First-principles data

gas-phase electron-impact dissociative ionization e + FeO(OH) → FeO⁺ + OH + 2e
functional: B2GP-PLYP-D3(BJ)//ωB97X-D3(BJ)
remark: not checked against measurements; a ground state's spin is unsure
E<sub>th</sub> (thermochemical, 0 K): 12.31 eV

gas-phase electron-impact dissociative ionization e + SnH<sub>3</sub>(NH<sub>2</sub>) → SnH<sub>3</sub>⁺ + NH<sub>2</sub> + 2e
functional: B2GP-PLYP-D3(BJ)//ωB97X-D3(BJ)
remark: not checked against measurements
E<sub>th</sub> (thermochemical, 0 K): 10.67 eV

gas-phase electron-impact dissociative ionization MoOBr + e⁻ → Br⁺ + MoO + 2e⁻
functional: r2SCAN-D4//ωB97X-D3(BJ)
remark: not checked against measurements
E<sub>th</sub> (thermochemical, 0 K): 15.93 eV

gas-phase dissociative electron attachment e⁻ + SiF3(NEt2) → SiF2(NEt2) + F⁻
functional: PBE0-D3(BJ)//ωB97X-D3(BJ)
remark: not checked against measurements
E<sub>th</sub> (thermochemical, 0 K): 3.50 eV

the gas-phase dissociative electron attachment e⁻ + MnOF → MnF⁻ + O
functional: r2SCAN-D4//ωB97X-D3(BJ)
remark: not checked against measurements
E<sub>th</sub> (thermochemical, 0 K): 3.34 eV

the gas-phase dissociative ionization e⁻ + Fe(CO)4(NH3) → Fe(CO)3(NH3)⁺ + CO + 2 e⁻
functional: r2SCAN-D4//ωB97X-D3(BJ)
remark: not checked against measurements; the double hybrid and the other functionals disagree; a ground state's spin is unsure
E<sub>th</sub> (thermochemical, 0 K): 8.64 eV

reaction La(SiH<sub>3</sub>)Cl<sub>2</sub>(g) + e⁻ → La(SiH<sub>3</sub>)Cl⁺(g) + Cl(g) + 2e⁻
functional: CCSD(T)//ωB97X-D3(BJ)
remark: not checked against measurements
E<sub>th</sub> (thermochemical, 0 K): 11.07 eV

the gas-phase dissociative ionization e⁻ + SiH3(OAc) → SiH2(OAc) + H⁺ + 2 e⁻
functional: ωB97M-V//ωB97X-D3(BJ)
remark: not checked against measurements
E<sub>th</sub> (thermochemical, 0 K): 17.45 eV

gas-phase dissociative electron attachment e⁻ + (CH2SiCl2)2 → C2H4Cl3Si2 (SMILES Cl[Si]1C[Si](Cl)(Cl)C1) + Cl⁻, parent molecule: 1,1,3,3-tetrachloro-1,3-disilacyclobutane
functional: r2SCAN-D4//ωB97X-D3(BJ)
remark: not checked against measurements
E<sub>th</sub> (thermochemical, 0 K): 1.06 eV

reaction WCl<sub>3</sub>Br(g) + e⁻ → WCl<sub>2</sub>Br⁺(g) + Cl(g) + 2e⁻
functional: B2GP-PLYP-D3(BJ)//ωB97X-D3(BJ)
remark: not checked against measurements; a ground state's spin is unsure
E<sub>th</sub> (thermochemical, 0 K): 11.96 eV

gas-phase dissociative electron attachment e⁻ + PtMe2 → PtMe⁻ + CH3
functional: CCSD(T)//ωB97X-D3(BJ)
remark: not checked against measurements
E<sub>th</sub> (thermochemical, 0 K): 1.12 eV

gas-phase ion-pair formation e⁻ + InH2(tBu) → InH2⁻ + tBu⁺ + e⁻
functional: PBE0-D3(BJ)//ωB97X-D3(BJ)
remark: not checked against measurements
E<sub>th</sub> (thermochemical, 0 K): 7.46 eV

Cl-loss channel forming ZnBr⁻ in DEA to gaseous ZnClBr
functional: B2GP-PLYP-D3(BJ)//ωB97X-D3(BJ)
remark: not checked against measurements
E<sub>th</sub> (thermochemical, 0 K): 2.09 eV

dissociative electron attachment to gas-phase SiFBr<sub>3</sub> yielding F⁻ and SiBr<sub>3</sub>
functional: ωB97M-V//ωB97X-D3(BJ)
remark: not checked against measurements
E<sub>th</sub> (thermochemical, 0 K): 3.09 eV

gas-phase dissociative ionization e⁻ + CoCl2(PMe3) → CoCl(PMe3) + Cl⁺ + 2 e⁻
functional: ωB97M-V//ωB97X-D3(BJ)
remark: not checked against measurements
E<sub>th</sub> (thermochemical, 0 K): 16.56 eV

gas-phase dissociative ionization e⁻ + GaMe(OH2) → GaMe + H2O⁺ + 2 e⁻
functional: CCSD(T)//ωB97X-D3(BJ)
remark: not checked against measurements
E<sub>th</sub> (thermochemical, 0 K): 12.72 eV